Computed values

crystal	system	functional	remark	result
a-HfO2 with a surface OH coverage of 6.7 per nm²	reaction HfCl4 → HfCl3* + Cl* at a full inhibitor layer of (dimethylamino)trimethylsilane (bound by SiMe3(NMe2) + H* → SiC3H9* + C2H7N; 2.5 per nm²), less one molecule per cell,, 1.19 nm² cell, gas at 10 Pa	transition-state theory on rev-vdW-DF2//r2SCAN+rVV10	not checked against measurements; an unconfirmed saddle; in the adsorbed product the ligand only bridges to the surface; one patch of a glass that a learned potential made; with estimated vibrations	log10 of the reverse rate constant in s⁻¹ at 250 °C 6.1
bare W(110)	reaction WCl5 → WCl4* + Cl* at a full inhibitor layer of (dimethylamino)trimethylsilane (bound by SiMe3(NMe2) → SiC5H14N* + ½ H2; 2.0 per nm²), 1.48 nm² cell, gas at 10 Pa	transition-state theory on optB88-vdW//r2SCAN+rVV10	not checked against measurements; from a constrained structure, not a true saddle; other bonds change too; the inhibitors move aside, over an unknown barrier; with estimated vibrations	log10 of the reverse rate constant in s⁻¹ at 400 °C 10.1
methylated amorphous SiO2 (a model of SiOCH), with 2.8 Si-CH3 and 1.4 OH per nm²	reaction [C5H9N2]* + RuO4 → [C5H9N2]O2RuO2* at a full inhibitor layer of 1,3-dimethylimidazol-2-ylidene (bound by IMe + H* → C5H9N2*; 0.7 per nm²), 1.45 nm² cell, gas at 10 Pa	transition-state theory on rev-vdW-DF2//r2SCAN+rVV10	not checked against measurements; a product has no bond to the surface, and might desorb; an unconfirmed saddle; one patch of a glass that a learned potential made; the slab may have a lower form; with estimated vibrations	log10 of the reverse rate constant in s⁻¹ at 250 °C 3.6
clean (0001) surface of ruthenium	reaction WCl5 → WCl3* + Cl* + Cl* (in which further bonds part too), 1.01 nm² cell, gas at 10 Pa	transition-state theory on rev-vdW-DF2//r2SCAN+rVV10	this method missed its lab check on sticking probabilities; other bonds change too	log10 of the reverse rate constant in s⁻¹ at 250 °C 4.3
bare Pt(111)	reaction MoCl5 → MoCl4* + Cl* at a full inhibitor layer of (dimethylamino)trimethylsilane (bound by SiMe3(NMe2) → SiC5H14N* + ½ H2; 1.8 per nm²), less one molecule per cell,, 1.67 nm² cell, gas at 10 Pa	transition-state theory on optB88-vdW//r2SCAN+rVV10	not checked against measurements; an unconfirmed saddle; with estimated vibrations	log10 of the reverse rate constant in s⁻¹ at 400 °C 11.3
clean (110) surface of molybdenum	reaction Mo(PhEt)2 → C16H19Mo* + H* (by C-H scission; Mo(PhEt)2 = bis(ethylbenzene)molybdenum) at a full inhibitor layer of aniline (bound by aniline → C6H6N* + ½ H2; 2.6 per nm²), 1.54 nm² cell, gas at 10 Pa	transition-state theory on optB88-vdW//r2SCAN+rVV10	not checked against measurements; a spectator ligand has slipped on or left its metal; an unconfirmed saddle; other bonds change too; the inhibitors move aside, over an unknown barrier; with estimated vibrations	log10 of the reverse rate constant in s⁻¹ at 250 °C -3.2
clean (111) surface of copper	reaction C6H13S* + H2 → HexSH + H* at a full inhibitor layer of hexanethiol (bound by HexSH → C6H13S* + ½ H2; 6.1 per nm²), 1.48 nm² cell, gas at 10 Pa	transition-state theory on r2SCAN+rVV10	this method missed its lab check on layers' densities and losses; a higher saddle may lie on the way	log10 of the reverse rate constant in s⁻¹ at 250 °C 7.4; base-10 logarithm of the reactive sticking coefficient, 250 °C -14.0
a-Al2O3 with a surface OH coverage of 7.2 per nm²	reaction [C2H5O]* + MoCl5 → Cl* + [C2H5O]MoCl4 at a full inhibitor layer of ethanol (bound by EtOH + OH* → C2H5O* + H2O; 5.4 per nm²), 1.11 nm² cell, gas at 10 Pa	transition-state theory on r2SCAN+rVV10	not checked against measurements; from a constrained structure, not a true saddle; in the adsorbed product the ligand only bridges to the surface; one patch of a glass that a learned potential made; the slab has a lower form; with estimated vibrations	log10 of the reverse rate constant in s⁻¹ at 400 °C 3.8
non-crystalline Si3N4 with 4.3 surface NH2 and 4.3 surface NH per square nanometer	reaction N-H* + Hf(OtBu)4 → N-Hf(OtBu)3* + tBuOH (Hf(OtBu)4 = tetrakis(tert-butoxo)hafnium) at a full inhibitor layer of acetic acid (bound by AcOH + NH2* → C2H3O2* + NH3; 4.3 per nm²), less one molecule per cell,, 1.16 nm² cell, gas at 10 Pa	transition-state theory on rev-vdW-DF2//r2SCAN+rVV10	not checked against measurements; its edge-sharing tetrahedra may be unusually reactive; one patch of a glass that a learned potential made; the slab has a lower form; with estimated vibrations	log10 of the reverse rate constant in s⁻¹ at 250 °C 10.5; base-10 logarithm of the reactive sticking coefficient, 250 °C -24.9
a-Ta2O5 with a surface OH coverage of 4.7 per nm²	reaction [C2H5O]* + HfCl4 → Cl* + [C2H5O]HfCl3 at a full inhibitor layer of ethanol (bound by EtOH + OH* → C2H5O* + H2O; 4.7 per nm²), 1.27 nm² cell, gas at 10 Pa	transition-state theory on rev-vdW-DF2//r2SCAN+rVV10	not checked against measurements; from a constrained structure, not a true saddle; in the adsorbed product the ligand only bridges to the surface; one patch of a glass that a learned potential made; the products lie above the transition state; the slab has a lower form; the top may be a constrained point on the way into the layer; with estimated vibrations	log10 of the reverse rate constant in s⁻¹ at 250 °C 3.7
amorphous Si2N2O with 1.7 NH2, 3.4 OH and 3.4 NH per nm²	reaction N-H* + BCl3 → N-BCl2* + HCl, 1.18 nm² cell, gas at 10 Pa	transition-state theory on r2SCAN+rVV10	this method missed its lab check on sticking probabilities; its edge-sharing tetrahedra may be unusually reactive; one patch of a glass that a learned potential made; the adsorbed by-product has given its proton to another atom; the slab has a lower form; with estimated vibrations	log10 of the reverse rate constant in s⁻¹ at 250 °C 10.3
Cu2O(100) surface bearing 5.6 bridging OH groups per nm², representing the native oxide of copper	reaction [C5H7O2]* + Hf(NMe2)4 → NMe2* + [C5H7O2]Hf(NMe2)3* (Hf(NMe2)4 = tetrakis(dimethylamido)hafnium) at a full inhibitor layer of acetylacetone (enol) (bound by Hacac + OH* → C5H7O2* + H2O; 2.8 per nm²), 1.43 nm² cell, gas at 10 Pa	transition-state theory on optB88-vdW//r2SCAN+rVV10	not checked against measurements; a surface atom is drawn up, over an unknown barrier; from a constrained structure, not a true saddle; in the adsorbed product the ligand only bridges to the surface; with estimated vibrations	log10 of the reverse rate constant in s⁻¹ at 250 °C 0.9
clean (100)-oriented TiN surface	reaction AcOH → OAc* + H* (by O-H scission, with the H going to the surface's N; AcOH = acetic acid), 1.16 nm² cell, gas at 10 Pa	transition-state theory on r2SCAN+rVV10	this method missed its lab check on sticking probabilities; its electronic state is in doubt; the saddle may be that of another motion	log10 of the reverse rate constant in s⁻¹ at 250 °C 7.8; lg(rf / s⁻¹) per site, reverse reaction excluded, T = 250 °C 4.5
clean C54-TiSi2(001) surface	reaction MoCl5 → MoCl4* + Cl* at a full inhibitor layer of aniline (bound by aniline → C6H6N* + H*; 4.5 per nm²), less one molecule per cell,, 1.57 nm² cell, gas at 10 Pa	transition-state theory on r2SCAN+rVV10	not checked against measurements; from a constrained structure, not a true saddle; the inhibitors move aside, over an unknown barrier; the slab has a lower form; with estimated vibrations	log10 of the reverse rate constant in s⁻¹ at 400 °C 9.9; lg(rf / s⁻¹) per site, reverse reaction excluded, T = 400 °C 4.1